Formula	Symmetry	Case	Method	Remark	Result
rhombohedral BaTiO3	-	interstitial K atom (K_i), chemical potentials referenced to the elemental phases	rev-vdW-DF2 with HSE06 band edges	a lower state may be missing; not checked against measurements	formation energy with Fermi level in mid gap 4.85 eV; most stable charge with Fermi level in mid gap 1 e
cristobalite-like GeSe2	I-42d, No. 122	In atom occupying a Ge lattice site (InGe), chemical potentials referenced to the elemental phases	rev-vdW-DF2 with HSE06 band edges	not checked against measurements	formation energy with Fermi level in mid gap -0.21 eV; most stable charge with Fermi level in mid gap -1 e
BN	F-43m, No. 216	Ni atom occupying a B lattice site (NiB), chemical potentials referenced to the elemental phases	DFT-HSE06	a hybrid suits this metal reservoir poorly; not checked against measurements	formation energy with Fermi level in mid gap 6.49 eV; most stable charge with Fermi level in mid gap -1 e; formation energy with Fermi level at valence band top (charge +1) 6.48 eV; formation energy with Fermi level at valence band top (charge 0) 6.64 eV; formation energy with Fermi level at valence band top (charge -1) 9.38 eV; formation energy with Fermi level at valence band top (charge -2) 14.50 eV
zinc-blende CdS	-	interstitial P atom (P_i), chemical potentials referenced to the elemental phases	r2SCAN with HSE06 band edges	a lower state may be missing; not checked against measurements	formation energy with Fermi level in mid gap 2.58 eV; most stable charge with Fermi level in mid gap 1 e
CuAu-ordered GaAlAs2	P-4m2	Er on Ga's site, an ordered alloy, with the pure elements as reservoirs	DFT-HSE06	the guest's 4f shell is frozen; not checked against measurements	formation energy with Fermi level in mid gap -0.47 eV; most stable charge with Fermi level in mid gap 0.00 e; formation energy with Fermi level at valence band top (charge 0) -0.47 eV
zinc-blende CdTe	-	Cu atom occupying a Cd lattice site (CuCd), chemical potentials referenced to the elemental phases	DFT-HSE06	not checked against measurements	formation energy with Fermi level in mid gap 0.97 eV; most stable charge with Fermi level in mid gap -1 e; formation energy with Fermi level at valence band top (charge 0) 1.52 eV; formation energy with Fermi level at valence band top (charge -1) 1.76 eV
MgAl2O4 spinel	Fd-3m, No. 227	La atom occupying a Mg lattice site (LaMg), chemical potentials referenced to the elemental phases	r2SCAN with HSE06 band edges	not checked against measurements	formation energy with Fermi level in mid gap 0.88 eV; most stable charge with Fermi level in mid gap 1 e
C	Fd-3m, No. 227	H substitutional (HC), chemical potentials referenced to the elemental phases	rev-vdW-DF2 with HSE06 band edges	not checked against measurements	formation energy with Fermi level in mid gap 5.31 eV; most stable charge with Fermi level in mid gap -1 e
HfO2	Pca2_1, No. 29	interstitial Ni atom (Ni_i), chemical potentials referenced to the elemental phases	r2SCAN with HSE06 band edges	a lower state may be missing; not checked against measurements	formation energy with Fermi level in mid gap 3.21 eV; most stable charge with Fermi level in mid gap 1 e
B-Ta2O5	C2/c	Se on O's site, on the 8f site with 2 Ta neighbours at a mean 1.92 Å, with the pure elements as reservoirs	r2SCAN with HSE06 band edges	not checked against measurements	formation energy with Fermi level in mid gap 4.88 eV; most stable charge with Fermi level in mid gap 4 e
GeSi3	P-4m2, No. 115	Cr atom occupying a Ge lattice site (CrGe), atomically ordered alloy, each species in equilibrium with its pure elemental phase	r2SCAN with HSE06 band edges	not checked against measurements	formation energy with Fermi level in mid gap 2.28 eV; most stable charge with Fermi level in mid gap 0.00 e
tetragonal PbTiO3	-	Zr atom occupying a Ti lattice site (ZrTi), chemical potentials referenced to the elemental phases	r2SCAN with HSE06 band edges	not checked against measurements	formation energy with Fermi level in mid gap -0.61 eV; most stable charge with Fermi level in mid gap 0.00 e
corundum-type Ga2O3	-	Al atom occupying a Ga lattice site (AlGa), chemical potentials referenced to the elemental phases	DFT-HSE06	not checked against measurements	formation energy with Fermi level in mid gap -2.94 eV; most stable charge with Fermi level in mid gap 0.00 e; formation energy with Fermi level at valence band top (charge +2) -3.89 eV; formation energy with Fermi level at valence band top (charge 0) -2.94 eV
periclase (MgO)	-	C atom occupying a Mg lattice site (CMg), chemical potentials referenced to the elemental phases	DFT-HSE06	not checked against measurements	formation energy with Fermi level in mid gap 8.84 eV; most stable charge with Fermi level in mid gap 1 e; formation energy with Fermi level at valence band top (charge +2) 2.42 eV; formation energy with Fermi level at valence band top (charge +1) 5.57 eV; formation energy with Fermi level at valence band top (charge 0) 9.69 eV; formation energy with Fermi level at valence band top (charge -2) 19.23 eV
HfZrO4	P-1, No. 2	Na atom occupying a Zr lattice site (NaZr), atomically ordered alloy, each species in equilibrium with its pure elemental phase	rev-vdW-DF2 with HSE06 band edges	an unsure finite-size correction; not checked against measurements	formation energy with Fermi level in mid gap 7.27 eV; most stable charge with Fermi level in mid gap -3 e
ZrO2	P42/nmc	interstitial Li, with the pure elements as reservoirs	DFT-HSE06	a lower state may be missing; not checked against measurements	formation energy with Fermi level in mid gap -0.96 eV; most stable charge with Fermi level in mid gap 1 e; formation energy with Fermi level at valence band top (charge +1) -3.83 eV; formation energy with Fermi level at valence band top (charge 0) 1.88 eV
cassiterite (SnO2)	-	N atom occupying an O lattice site (NO), chemical potentials referenced to the elemental phases	r2SCAN with HSE06 band edges	not checked against measurements	formation energy with Fermi level in mid gap 4.60 eV; most stable charge with Fermi level in mid gap 0.00 e
bixbyite In2O3	Ia-3	Mo on In's site, on the 24d site with 6 O neighbours at a mean 2.19 Å, with the pure elements as reservoirs	DFT-HSE06	a lower state may be missing; a hybrid suits this metal reservoir poorly; not checked against measurements	formation energy with Fermi level in mid gap -2.88 eV; most stable charge with Fermi level in mid gap 3 e; formation energy with Fermi level at valence band top (charge +3) -6.79 eV; formation energy with Fermi level at valence band top (charge +2) -5.18 eV; formation energy with Fermi level at valence band top (charge +1) -2.91 eV
rutile MgF2	P42/mnm	Zr on Mg's site, with the pure elements as reservoirs	rev-vdW-DF2 with HSE06 band edges	an unsure finite-size correction; not checked against measurements	formation energy with Fermi level in mid gap 0.55 eV; most stable charge with Fermi level in mid gap 2 e
Cu2O	Pn-3m, No. 224	Ni atom occupying a Cu lattice site (NiCu), chemical potentials referenced to the elemental phases	DFT-HSE06	a hybrid suits this metal reservoir poorly; not checked against measurements	formation energy with Fermi level in mid gap -0.08 eV; most stable charge with Fermi level in mid gap 0.00 e; formation energy with Fermi level at valence band top (charge +1) -0.38 eV; formation energy with Fermi level at valence band top (charge 0) -0.08 eV; formation energy with Fermi level at valence band top (charge -1) 1.87 eV
ceria (CeO2)	Fm-3m, No. 225	Cl atom occupying an O lattice site (ClO), chemical potentials referenced to the elemental phases	r2SCAN with HSE06 band edges	not checked against measurements	formation energy with Fermi level in mid gap 2.48 eV; most stable charge with Fermi level in mid gap 1 e
B4C	Cm, No. 8	interstitial Cu atom (Cu_i), chemical potentials referenced to the elemental phases	DFT-HSE06	a lower state may be missing; not checked against measurements	formation energy with Fermi level in mid gap 3.60 eV; most stable charge with Fermi level in mid gap 1 e; formation energy with Fermi level at valence band top (charge +1) 1.70 eV; formation energy with Fermi level at valence band top (charge -1) 7.64 eV
ZnInGaO4	R3m	B on In's site, with the pure elements as reservoirs	r2SCAN with HSE06 band edges	not checked against measurements	formation energy with Fermi level in mid gap 0.80 eV; most stable charge with Fermi level in mid gap 0.00 e
2H-WS2	P63/mmc	Sn on W's site, with the pure elements as reservoirs	r2SCAN+rVV10 with HSE06 band edges	not checked against measurements	formation energy with Fermi level in mid gap 4.92 eV; most stable charge with Fermi level in mid gap -1 e
β-Si3N4	P6_3/m, No. 176	C atom occupying a N lattice site (CN), 2c Wyckoff site, 3 Si neighbors at an average of 1.73 Å, chemical potentials referenced to the elemental phases (Δμ_i = 0)	r2SCAN with HSE06 band edges	not checked against measurements	formation energy with Fermi level in mid gap 3.34 eV; most stable charge with Fermi level in mid gap -1 e
anatase TiO2	-	vanadium atom occupying a Ti lattice site, chemical potentials referenced to the elemental phases	DFT-HSE06	a hybrid suits this metal reservoir poorly; not checked against measurements	formation energy with Fermi level in mid gap 1.84 eV; most stable charge with Fermi level in mid gap 1 e; formation energy with Fermi level at valence band top (charge +1) 0.00 eV; formation energy with Fermi level at valence band top (charge 0) 2.09 eV; formation energy with Fermi level at valence band top (charge -1) 4.97 eV
α-MoTe2	-	interstitial F atom (F_i), chemical potentials referenced to the elemental phases	r2SCAN+rVV10 with HSE06 band edges	a lower state may be missing; not checked against measurements	formation energy with Fermi level in mid gap -1.87 eV; most stable charge with Fermi level in mid gap -1 e
bixbyite Y2O3	-	interstitial Cl atom (Cl_i), chemical potentials referenced to the elemental phases	rev-vdW-DF2 with HSE06 band edges	a lower state may be missing; the guest may have taken a host atom's site; not checked against measurements	formation energy with Fermi level in mid gap 0.50 eV; most stable charge with Fermi level in mid gap -1 e
α-Al2O3	R-3c, No. 167	Mn atom occupying an Al lattice site (MnAl), chemical potentials referenced to the elemental phases	r2SCAN with HSE06 band edges	not checked against measurements	formation energy with Fermi level in mid gap 3.61 eV; most stable charge with Fermi level in mid gap 0.00 e
zinc-blende InAs	F-43m	Si on As's site, with the pure elements as reservoirs	rev-vdW-DF2 with HSE06 band edges	not checked against measurements	formation energy with Fermi level in mid gap 1.60 eV; most stable charge with Fermi level in mid gap -1 e
orthorhombic Ta3N5	-	interstitial Ti atom (Ti_i), chemical potentials referenced to the elemental phases	r2SCAN with HSE06 band edges	a lower state may be missing; not checked against measurements	formation energy with Fermi level in mid gap -3.66 eV; most stable charge with Fermi level in mid gap 4 e
zinc-blende GaP	F-43m, No. 216	Co atom occupying a Ga lattice site (CoGa), chemical potentials referenced to the elemental phases	DFT-HSE06	a hybrid suits this metal reservoir poorly; not checked against measurements	formation energy with Fermi level in mid gap 0.44 eV; most stable charge with Fermi level in mid gap -1 e; formation energy with Fermi level at valence band top (charge 0) 1.33 eV; formation energy with Fermi level at valence band top (charge -1) 1.57 eV; formation energy with Fermi level at valence band top (charge -2) 3.79 eV